DFT results

When a free-standing 1.13 nm thick (110) film of cubic CoSi2 in Fm-3m (6 atomic layers, with 5 O atoms/nm² adsorbed in an ordered layer on the top face, 300 K, current along [001]) is calculated with PBEsol on rescaled r2SCAN geometries (remark: not checked against measurements), the Sharvin conductance per unit width is 6.54 G₀/nm, the Sharvin conductance per unit area is 0.449 ×10¹⁵ S/m², the ballistic conductance per area normalized to the bulk value is 0.558, the (σ/τ)/(σ/τ)_bulk at equal constant τ is 0.267 and the ballistic conductance relative to the clean film along the same crystal direction is 1.17.
We ran rev-vdW-DF2 on adsorbed CH2CH on Si-terminated tetragonal MoSi2(112) (remark: this method missed its lab check) and found that its formation energy (reference species: CH4(g), H2(g)) is 1.75 eV.
We ran r2SCAN ΔSCF on r2SCAN+rVV10 geometries on an O atom (bonded to N) of intact adsorbed N2O on bare (100)-oriented silicon surface with asymmetric dimers in a primitive (2×2) pattern (coverage 0.85 per nm²) (remark: at best metastable, as a reacted form is lower; less sure, as electrons probably drifted into a level that the hole pulls down) and found that its O 1s core-level binding energy (CLBE, from the surface's pre-adsorption vacuum level, aligned to one measured peak) is 535.85 eV.
When SrPdAs in P63/mmc (r2SCAN structure) is calculated with HSE06, the ρ₀λ product along a (constant mean free path approximation) is 12.9 ×10⁻¹⁶ Ω m², the c-axis ρ₀λ figure of merit in the constant-mean-free-path approximation is 749 ×10⁻¹⁶ Ω m² and the resistivity × mean free path (constant MFP, based on direction-averaged conductivity) is 19.3 ×10⁻¹⁶ Ω m².